Calculated properties

According to PBE0-D3(BJ)//ωB97X-D3(BJ), the gas-phase dissociative ionization e⁻ + BMeBr → BBr + CH3⁺ + 2 e⁻ (remark: not checked against measurements) has a thermochemical threshold at 0 K of 13.10 eV.